Computed values

When the (001) surface of HgO₄Sm₂ in C2/m, #12 is calculated with DFT (r2SCAN) (remark: 4f levels left out), the valence band maximum below the vacuum level is 6.2 eV. We ran DFT (r2SCAN) on the (10-2) surface of LaSeS in P21/c and found that its valence band maximum below the vacuum level is 5.5 eV. When the (110) surface of F₅LiU in I4₁/a, #88 is calculated with r2SCAN+rVV10, the valence band maximum below the vacuum level is 5.4 eV. When the (0001) surface of O₃SnZr in R3̄, #148 is calculated with r2SCAN+rVV10, the valence band maximum below the vacuum level is 5.3 eV. We ran DFT (r2SCAN) on the (010) surface of NiRuS4 in P21/c and found that its valence band maximum below the vacuum level is 4.7 eV. When the (100) surface of Ag4TeO5 in C2/c is calculated with DFT (r2SCAN), the valence band maximum below the vacuum level is 5.5 eV. We ran DFT (r2SCAN) on the (011̄2) surface of C₃N₆Sc₂ in R3̄c, #167 and found that its valence band maximum below the vacuum level is 6.6 eV. When the (100) surface of GdPdBi in F-43m is calculated with DFT (r2SCAN), the valence band maximum below the vacuum level is 3.6 eV. We ran DFT (r2SCAN) on the (100) surface of AsNa₃Se₃ in P2₁3, #198 and found that its valence band maximum below the vacuum level is 4.9 eV. We ran r2SCAN+U+rVV10 on the (11-3) surface of Ca2TiWO6 in P21/c and found that its valence band maximum below the vacuum level is 4.5 eV. When the (10-1) surface of Ca3Ga3N5 in P-1 is calculated with DFT (r2SCAN), the valence band maximum below the vacuum level is 3.5 eV. When the (001) surface of Li2TiSiO5 in P4/nmm is calculated with DFT (r2SCAN), the valence band maximum below the vacuum level is 5.5 eV. We ran r2SCAN+rVV10 on the (110) surface of SnTe₄Tl₂Zn in I4̄2m, #121 and found that its valence band maximum below the vacuum level is 4.5 eV. When the (111) surface of Er4Zr3O12 in P-1 is calculated with DFT (r2SCAN) (remark: 4f levels left out), the valence band maximum below the vacuum level is 6.4 eV. We ran DFT (r2SCAN) on the (110) surface of ordered Cd₀.₅Zn₀.₅Se in I4̄2d, #122 and found that its valence band maximum below the vacuum level is 6.0 eV. We ran DFT (r2SCAN) on the (100) surface of Cd₂MgSe₃ in Cmc2₁, #36 and found that its valence band maximum below the vacuum level is 6.3 eV. We ran r2SCAN+rVV10 on the (011̄2) surface of CaO₃Ti in R3̄, #148 and found that its valence band maximum below the vacuum level is 5.7 eV. We ran r2SCAN+rVV10 on the (0001) surface of In₆O₁₂W in R3̄, #148 and found that its valence band maximum below the vacuum level is 7.2 eV. We ran DFT (r2SCAN) on the (0001) surface of BiInO₆Te in P3̄1c, #163 and found that its valence band maximum below the vacuum level is 5.9 eV. We ran DFT (r2SCAN) on the (0001) surface of hexagonal perovskite Ba₅O₁₅Ta₄ and found that its valence band maximum below the vacuum level is 5.0 eV. We ran DFT (r2SCAN) on the (001) surface of F₂O₂Sr₂ in C2/m, #12 and found that its valence band maximum below the vacuum level is 4.9 eV. When the (001) surface of LaAsO4 in I41/a is calculated with DFT (r2SCAN), the valence band maximum below the vacuum level is 7.2 eV. We ran DFT (r2SCAN) on the (0001) surface of FeAlO3 in R-3 and found that its valence band maximum below the vacuum level is 5.2 eV. We ran r2SCAN+rVV10 on the (100) surface of GeTe₆Ti in C2/m, #12 and found that its valence band maximum below the vacuum level is 4.9 eV. When the (111) surface of BiInO4 in P2/c is calculated with DFT (r2SCAN), the valence band maximum below the vacuum level is 6.2 eV. When the (001) surface of CrMnO₆Se in P2₁2₁2, #18 is calculated with r2SCAN+U+rVV10, the valence band maximum below the vacuum level is 7.5 eV. We ran DFT (r2SCAN) on the (101) surface of S₄SiZn₂ in I4̄2m, #121 and found that its valence band maximum below the vacuum level is 6.5 eV. When the (0001) surface of KPbIO6 in P312 is calculated with DFT (r2SCAN), the valence band maximum below the vacuum level is 5.7 eV. We ran DFT (r2SCAN) on the (112) surface of AgReO4 in I41/a and found that its valence band maximum below the vacuum level is 7.3 eV. We ran DFT (r2SCAN) on the (0001) surface of B₆Ba₂O₁₂Pb in R3̄, #148 and found that its valence band maximum below the vacuum level is 5.1 eV. We ran r2SCAN+rVV10 on the (110) surface of K₂SnTe₃ in Cmce, #64 and found that its valence band maximum below the vacuum level is 5.0 eV. We ran DFT (r2SCAN) on the (010) surface of Bi₂OSr₃ in Pbam, #55 and found that its valence band maximum below the vacuum level is 1.8 eV.